Calculated properties

Compound & System & Method & Remark & Net W growth per cycle (100 °C) [atoms/nm²] & Net W growth per cycle (200 °C) [atoms/nm²] & Net W growth per cycle (300 °C) [atoms/nm²] & Net W growth per cycle (400 °C) [atoms/nm²] \\
\hline
ABC-type thermal ALD of W on W(110) (A = W(CH3)6, B = HI, C = H2) & doses: 10 Pa for 2 s then 100 Pa for 10 s then 100 Pa for 10 s, with 5 s purges & a mean-field microkinetic model on rev-vdW-DF2 (worse than guessing on published processes) & this model missed its lab check; the model has no sink for the precursor's carbon, so any that stays limits growth; saturation is unsure, as dense layers rebuild the surface; no growth of W, with solid C favoured; that may be false, as this functional puts deposition too far uphill & 0.00 & 0.00 & 0.0054 & 0.0075 \\